Calculated properties

formula & symmetry & case & functional & remark & result \\
\hline
HfO$_{2}$ & P4$_{2}$/nmc & mode I cleavage on (100), tetragonal structure, cleavage between layers 1.79 Å apart, with Hf and O in the outermost layer of each surface & DFT-r2SCAN & - & decohesion energy without relaxation at a separation of 0.15 Å beyond the equilibrium interplanar spacing 0.190 J/m^2; decohesion energy without relaxation at a separation of 0.3 Å beyond the equilibrium interplanar spacing 0.622 J/m^2; decohesion energy without relaxation at a separation of 0.45 Å beyond the equilibrium interplanar spacing 1.151 J/m^2; decohesion energy without relaxation at a separation of 0.6 Å beyond the equilibrium interplanar spacing 1.693 J/m^2; decohesion energy without relaxation at a separation of 0.8 Å beyond the equilibrium interplanar spacing 2.362 J/m^2; decohesion energy without relaxation at a separation of 1.05 Å beyond the equilibrium interplanar spacing 3.061 J/m^2 \\
BP & F-43m & cleavage on the (110) plane, cut between atomic planes 1.60 Å apart, with B and P outermost on both sides & DFT-r2SCAN & - & decohesion energy without relaxation at a separation of 1.4 Å beyond the equilibrium interplanar spacing 4.851 J/m^2; decohesion energy without relaxation at a separation of 1.9 Å beyond the equilibrium interplanar spacing 5.558 J/m^2; decohesion energy without relaxation at a separation of 2.6 Å beyond the equilibrium interplanar spacing 5.884 J/m^2; decohesion energy without relaxation at a separation of 3.6 Å beyond the equilibrium interplanar spacing 5.992 J/m^2; rigid separation energy in the large-separation limit 6.021 J/m^2 \\
Ir & Fm-3m & brittle cleavage along a (111) sheet of Zn solutes occupying Ir lattice sites, 3.91 Zn atoms/nm² (1 per 4 primitive surface cells), charge-neutral supercell, cleaved between atomic layers 2.22 Å apart & DFT-r2SCAN & - & rigid separation energy in the large-separation limit 5.009 J/m^2 \\
CeO$_{2}$ & Fm-3m & mode I cleavage on (311), CaF2 prototype, two O-terminated surfaces, initial interplanar distance 0.82 Å at the cleavage plane & DFT-r2SCAN & - & decohesion energy without relaxation at a separation of 1.05 Å beyond the equilibrium interplanar spacing 2.691 J/m^2; decohesion energy without relaxation at a separation of 1.4 Å beyond the equilibrium interplanar spacing 3.538 J/m^2; decohesion energy without relaxation at a separation of 1.9 Å beyond the equilibrium interplanar spacing 4.384 J/m^2; decohesion energy without relaxation at a separation of 2.6 Å beyond the equilibrium interplanar spacing 5.038 J/m^2; decohesion energy without relaxation at a separation of 3.6 Å beyond the equilibrium interplanar spacing 5.419 J/m^2; rigid separation energy in the large-separation limit 5.611 J/m^2 \\
SiC & P6$_{3}$mc & mode I cleavage on (0001), wurtzite phase, 1.90 Å gap between atomic planes at the cut, one surface ending in Si, the other in C & DFT-r2SCAN & may depend on the slab's thickness & rigid separation energy in the large-separation limit 7.577 J/m^2 \\
RuTi & Pm-3m & mode I cleavage on (110), separated between two adjacent mixed Ru–Ti layers, originally 2.17 Å apart & DFT-r2SCAN & - & decohesion energy without relaxation at a separation of 0.15 Å beyond the equilibrium interplanar spacing 0.143 J/m^2; decohesion energy without relaxation at a separation of 0.3 Å beyond the equilibrium interplanar spacing 0.501 J/m^2; decohesion energy without relaxation at a separation of 0.45 Å beyond the equilibrium interplanar spacing 0.984 J/m^2; decohesion energy without relaxation at a separation of 0.6 Å beyond the equilibrium interplanar spacing 1.524 J/m^2; decohesion energy without relaxation at a separation of 0.8 Å beyond the equilibrium interplanar spacing 2.245 J/m^2; decohesion energy without relaxation at a separation of 1.05 Å beyond the equilibrium interplanar spacing 3.068 J/m^2 \\
Re & P6$_{3}$/mmc & mode I cleavage on (0001), cut across the 2.23 Å interlayer gap & DFT-r2SCAN & in r2SCAN the structure is unstable, or nearly so, even before it's strained & decohesion energy without relaxation at a separation of 0.15 Å beyond the equilibrium interplanar spacing 0.200 J/m^2; decohesion energy without relaxation at a separation of 0.3 Å beyond the equilibrium interplanar spacing 0.680 J/m^2; decohesion energy without relaxation at a separation of 0.45 Å beyond the equilibrium interplanar spacing 1.299 J/m^2; decohesion energy without relaxation at a separation of 0.54 Å beyond the equilibrium interplanar spacing 1.695 J/m^2; decohesion energy without relaxation at a separation of 0.6 Å beyond the equilibrium interplanar spacing 1.960 J/m^2; decohesion energy without relaxation at a separation of 0.8 Å beyond the equilibrium interplanar spacing 2.805 J/m^2 \\
Bi & R-3m & mode I cleavage on (10-11), A7 crystal structure, cut where the interlayer distance is 2.01 Å & DFT-r2SCAN & - & decohesion energy without relaxation at a separation of 1.4 Å beyond the equilibrium interplanar spacing 0.753 J/m^2; decohesion energy without relaxation at a separation of 1.9 Å beyond the equilibrium interplanar spacing 0.958 J/m^2; decohesion energy without relaxation at a separation of 2.6 Å beyond the equilibrium interplanar spacing 1.117 J/m^2; decohesion energy without relaxation at a separation of 3.6 Å beyond the equilibrium interplanar spacing 1.200 J/m^2; rigid separation energy in the large-separation limit 1.224 J/m^2 \\
Mo & Im-3m & (100) cleavage with H occupying interstitial sites on the fracture plane, 5.03 H atoms/nm² (1 per 2 primitive surface cells), charge-neutral supercell, cleaved between atomic layers 1.58 Å apart & DFT-r2SCAN & r2SCAN probably overstates the clean faces' magnetism & rigid separation energy in the large-separation limit 6.329 J/m^2 \\
Bi$_{2}$O$_{2}$Se & I4/mmm & mode I cleavage on (101), anti-ThCr2Si2-type structure, cut between atomic planes 1.10 Å apart, with Bi outermost on both sides & DFT-r2SCAN & - & decohesion energy without relaxation at a separation of 0.15 Å beyond the equilibrium interplanar spacing 0.043 J/m^2; decohesion energy without relaxation at a separation of 0.3 Å beyond the equilibrium interplanar spacing 0.148 J/m^2; decohesion energy without relaxation at a separation of 0.45 Å beyond the equilibrium interplanar spacing 0.287 J/m^2; decohesion energy without relaxation at a separation of 0.6 Å beyond the equilibrium interplanar spacing 0.439 J/m^2; decohesion energy without relaxation at a separation of 0.8 Å beyond the equilibrium interplanar spacing 0.642 J/m^2; decohesion energy without relaxation at a separation of 1.05 Å beyond the equilibrium interplanar spacing 0.873 J/m^2 \\